First-principles data

| formula | symmetry | system | theory | remark | result |
|---|---|---|---|---|---|
| bare (0001)-oriented Ru | - | band of the Si-F stretch of F bonded to Si (the higher in wavenumber of 2 such; one mode per cell) at the reacting site before the step F* + SiF3* → SiF4 (earlier: SiF4 dissociates at its bond to F), cell area 1.0 nm² | rev-vdW-DF2 | - | average length of the stretching bonds 1.602 Å |
| O_i close to the Si(001)–SiO₂ boundary | - | 0.4 Å into Si from interface 1, 2 Si bonds at q = +2, 2 Si bonds at q = -2 | DFT-HSE06 | one site in one model; one charge is only metastable; includes a wider rearrangement of the stack; the defect moves or rebonds away from this site; its depth differs with its charge; this method missed its lab check | thermodynamic charge-state transition energy (+2/0) measured from the valence band top of amorphous SiO₂ 2.26 eV; energy from the +2/0 transition level up to the amorphous SiO₂ CBM 5.21 eV; trap energy ET − EV for the +1/0 transition, referenced to the Si valence band -2.58 eV; (+1/0) charge transition level below the CBM of Si 3.71 eV; thermodynamic charge-state transition energy (+1/0) measured from the valence band top of amorphous SiO₂ 1.02 eV; energy from the +1/0 transition level up to the amorphous SiO₂ CBM 6.46 eV |
| pristine InAs (110) facet | - | N atom (in NH2; bonded to 2 H, and to In of the surface) of the adsorbed product of the step NH3 → NH2* + H* (NH3 dissociates at a bond to H), adsorbed at an areal density of 0.64/nm² | r2SCAN ΔSCF on r2SCAN+rVV10 geometries | its lab check passed, but had no case like this; the product may have lower forms | N 1s binding energy (referenced to the vacuum level of the adsorbate-free surface, calibrated to one measured line) 401.43 eV |
| N₂H₄ on clean Ti(0001) | - | coverage 0.84 per nm², reacted: split into 2 × NH2 (on Ti), 1 N-N bond opened | vdW-DF2 | the same calculation in r2SCAN+rVV10 missed its lab check; other products may be lower | reactive adsorption energy E_ads vs. gas-phase adsorbate (more negative = stronger binding) -5.08 eV |
| amorphous In-Ga-Zn-O (In:Ga:Zn = 1:1:2) | - | Zn atom (bonded to 4 O at 1.92 to 2.05 Å), defect-free, melt-quenched sample 8 | DFT-r2SCAN | such values missed their lab check; a learned potential made the glass | ⁶⁷Zn quadrupole coupling C_Q (eQV_zz/h) -23.9 MHz; electric-field-gradient (EFG) asymmetry η 0.40 |
| (Zn, Ti) co-doped layered hexagonal Al₀.₆₇Sc₀.₃₃N with 8.33% Zn and 8.33% Ti on the cation sites, layers held flat | - | fully relaxed Al₂₄Sc₁₆Ti₄Zn₄N₄₈ supercell, one special quasi-random structure | r2SCAN+rVV10 | - | effective CN of Zn 4.5; average bond distance of Zn to its bonded neighbors 2.101 Å; effective CN of N 4.5; average bond distance of N to its bonded neighbors 2.024 Å |
| Ni3Si | Pm-3m | K migration by the vacancy mechanism, on Ni's site, paired with a vacancy of Ni | DFT-r2SCAN | not checked against measurements; the host rearranges differently round the pair and the lone vacancy; in the lowest pair an atom of Si has filled the Ni vacancy and left its own site empty | Eb(solute–vacancy), with Eb > 0 for attraction 2.01 eV |
| vapor-phase conversion of HfH₃I and AlH₃ into HfH₄ and AlH₂I by exchange of ligands | - | - | ωB97X-D3(BJ) | - | length of the reacting Hf–I bond in the first reactant 2.66 Å; Mayer bond order of the reacting Hf-I bond in the first reactant 1.17; Hirshfeld charge of Hf in the first reactant 0.66 e; d(Al–H) of the reacting bond in the second reactant 1.59 Å; Mayer bond index for the Al-H bond that reacts in the second reactant 0.95; net atomic charge of Al in the second reactant from Hirshfeld analysis 0.49 e |
| reaction Sc(Me-amd)Cp2* → Sc(cyclo[CCHCHCHCH])(Me-amd)(Cp)* + H* on Al/Sc-terminated Al3Sc(111) precovered with 3.4 C2H5 per nm² | - | 2.03 nm² cell, Me-amd: N,N'-dimethylacetamidinate | harmonic transition-state theory on RPBE//rev-vdW-DF2 | may be too fast, as any rise to the separated fragments isn't counted; the reactant is unbound in this method, so this means little | decadic logarithm of the forward rate coefficient in s⁻¹ at 200 °C -7.2; decadic logarithm of the forward rate coefficient in s⁻¹ at 300 °C -3.5; decadic logarithm of the forward rate coefficient in s⁻¹ at 400 °C -0.9 |
| ScAl | Pm3̄m | vacancy-mediated migration of Cd, substitutional on the Al site, paired with V_Al | DFT-r2SCAN | - | Bader charge on Cd at the saddle point -1.30 e; magnetic moment of Cd at the transition state 0 μB; relaxation volume at the saddle point 14.5 Å³; d_min(Cd-Sc) at the TS 2.93 Å; d_min(Cd-Al) at the TS 3.19 Å |
| amorphous SiO₂ with a surface fluorine density of 4.1 nm⁻² | - | N atom (bonded to 2 H and C, and to Si of the surface; donating an H bond to O) of intact adsorbed (3-aminopropyl)triethoxysilane, adsorbed at an areal density of 0.69/nm² | PBEsol ΔSCF on r2SCAN+rVV10 geometries | not checked against measurements; one small patch, and a learned potential made the glass; the surface is metastable, as it has a lower form | core-level N 1s binding-energy shift (relative to N bonded to 2 H and C in gaseous APTES) 1.61 eV |
| CH3 adsorbed on Ir(100) | - | - | detailed balance with unit sticking on r2SCAN+rVV10//rev-vdW-DF2 | the same calculation in rev-vdW-DF2 missed its lab check on binding energies | log10 of the desorption rate constant in s⁻¹ at 200 °C -7.8; log10 of the desorption rate constant in s⁻¹ at 300 °C -3.6; log10 of the desorption rate constant in s⁻¹ at 400 °C -0.6 |
| AlSb | F-43m | interstitial Cu at the Sb core of the 30° Shockley partial, Burgers vector 1/6⟨112⟩, line along ⟨110⟩, glide plane (111), core structure: glide set, with its core atoms paired along the line, one defect per 17.5 Å of line | HSE06 on r2SCAN geometries | the same calculation in r2SCAN missed its lab check in Si; the clean core has a lower form, which was corrected for; includes the potential of a charged line, which depends on the cell | dislocation binding energy for a Fermi level 0.14 eV above the valence band maximum, positive if attractive 0.01 eV; dislocation binding energy for a Fermi level 1.01 eV above the valence band maximum, positive if attractive 1.42 eV |
| Si(CH₃)F₂–OSiH₃ + H₃PO₄ (aqueous Si–O cleavage, low-k organosilicate cluster model) | - | 3 extra explicit H2O, [etchant] = 1 M, associative pathway | LC-ωPBE-D3(BJ)/SMD//B3LYP-D4 | this method missed its lab check; the change with temperature is unreliable | log10 of the per-bond transition state theory rate in s⁻¹ at 80 °C in 1 M etchant 1.4; log10 of the per-bond transition state theory rate in s⁻¹ at 160 °C in 1 M etchant 1.5 |
| product complex for the gas-phase abstraction reaction Nb(CH₃O)₅ + OH → Nb(CH₃O)₄(HCHO) + H₂O | - | doublet spin state | ωB97X-D3(BJ) | - | relative entropy at 298 K and 1 bar (vs. separated reactants) -148.0 J/(mol K); niobium–oxygen interatomic distance for the additional bond joining the reactants 2.41 Å; Nb-O Mayer bond order (extra bond between the reactants) 0.37; total Hirshfeld charge of the reactant 1 fragment 0.03 e; sum of atomic spin populations over the first reactant 0.97 |
| wurtzite GaN | P63mc | Cd on Ga's site next to Fe on Ga's site, in its lowest form at each charge | DFT-HSE06 | the spin is unsure; a charge isn't stable at this strain; not checked against measurements | ΔE_form (-2% biaxial strain, (001) plane, q = +1, EF at VBM) 312 meV |
| unsupported (110) nanosheet of 4 cation layers taken from the Pbcn polymorph of TiO₂ (isostructural with α-PbO₂) | - | Miller indices referred to a 4.5 × 5.5 × 4.9 Å cell, 2 H₂O adsorbed per 35 Å² surface cell on each side | r2SCAN on r2SCAN+rVV10 geometries | not checked against measurements; these methods wrongly put other TiO2 phases below rutile | E − E(bulk P42/mnm rutile + free H₂O) at 0 K -59.1 meV per cation; energy of the bulk counterpart above bulk rutile (P42/mnm) -19.5 meV per cation |
| HfS2 (P-3m1) with P on 2.08% of the S sites (6.2×10²⁰ cm⁻³) | - | 3D bulk layered phase, charge-neutral ordered dopants, undoped r2SCAN+rVV10 cell, 3m dopant site | r2SCAN+rVV10 | not checked against measurements | mean bond distance between the phosphorus atom and its first neighbours 2.573 Å; P displacement from the substitutional site 0.05 Å; net magnetisation per impurity atom 1 μB; avg. NN bond length of the replaced host atom (undoped) 2.539 Å |
| alpha-Al2O3 | R-3c | Hf on Al's site next to Si on Al's site, in its lowest form at each charge | DFT-r2SCAN | not checked against measurements | lowest diagonal component of the elastic dipole tensor in its principal axes, for charge state -2 and a Fermi level at the valence band edge (positive if it swells the crystal) 15.4 eV; second-largest principal value of the elastic dipole tensor Pij at q = -2 with the Fermi level at the valence band edge (positive sign for expansion) 56.6 eV; largest principal value of the elastic dipole tensor in charge state -2 with the Fermi level at the VBM (positive for lattice expansion) 56.6 eV |
| aqueous Si-N scission of SiH(OH)₂-NHSiH₃ (SiN cluster model) by 2 HF | - | explicit solvation by 3 extra waters, 1 molar etchant in preassociated form, associative channel | LC-ωPBE-D3(BJ)/SMD//B3LYP-D4 | this method missed its lab check; the change with temperature is unreliable; ωB97M-V's Si-N barriers are far below those from measured etch rates | log10 of the Eyring rate constant per bond (s⁻¹) at 80 °C and 1 M preassociated etchant 4.2 |
| *CF₃C(O)CCOH → *CF₃C(O)CCO + *H over Rh(100) | - | - | optB88-vdW//rev-vdW-DF2 | the same calculation in rev-vdW-DF2 missed its lab check | barrier height from the adsorbed reactant to the transition state 1.25 eV; apparent activation energy relative to the gas-phase reactant -3.17 eV |
| Ge(111), with one H on each top Ge atom | - | etch step (*Ge)SiHCl2 → *GeH + SiCl2(g) (SiCl2 leaving), 1.25 nm² cell | r2SCAN+rVV10 | - | ΔE_ZPE‡ -0.07 eV; zero-point contribution to the reaction energy, to separated products -0.08 eV |
| the reaction CH3NC(CH3)NC* + O* → CH2NC(CH3)NC* + OH* on Co(0001) | - | - | harmonic transition-state theory on RPBE//rev-vdW-DF2 | - | log10(kf/s⁻¹) at 200 °C, per site at unit coverages -2.4; log10(kf/s⁻¹) at 300 °C, per site at unit coverages 0.2; log10(kf/s⁻¹) at 400 °C, per site at unit coverages 1.9; log10 of the reverse rate coefficient in s⁻¹ per surface site at 300 °C, for unit coverages of the reacting species 6.2 |
| reaction 5 Ti(CH3)2Cp2(g) + 13 Si2H6(g) → Ti5Si3(s) + 10 cyclo[CH(SiH3)CHCHCHCH](g) + 5 C2H4(g) + 3 H2(g) + 13 SiH4(g) | - | - | RPBE//rev-vdW-DF2 | this method missed its lab check, putting depositions too far uphill | electronic reaction energy ΔEr 4.64 eV; Gibbs free energy change at 200 °C for gaseous reactants and products each at 1 bar -4.67 eV; Gibbs free energy change at 300 °C for gaseous reactants and products each at 1 bar -6.34 eV; Gibbs free energy change at 400 °C for gaseous reactants and products each at 1 bar -7.97 eV |